Computed values

| Compound | Symmetry | Case | Functional | Remark | Result |
|---|---|---|---|---|---|
| C15 NbCr2 | - | - | SG4 | - | calculated band-gap energy 0.0 eV |
| Pb2SnZnS4 | Pm | - | DFT-r2SCAN | without LO-TO splitting | ω_max(Γ) 314 cm-1 |
| K2S2O5 | P2_1/m | -2.25% biaxial strain in the (001) plane | HSE06+BSE | - | Eb (lowest direct exciton) 2.110 eV; E_opt (first bright exciton) 2.889 eV; refractive index at 589 nm including excitonic effects 1.723 |
| Ca4PdZn | P4/mmm | - | SG4 | - | mean density of states in a window of roughly ±0.2 eV centred on EF 0.716 states/eV per atom |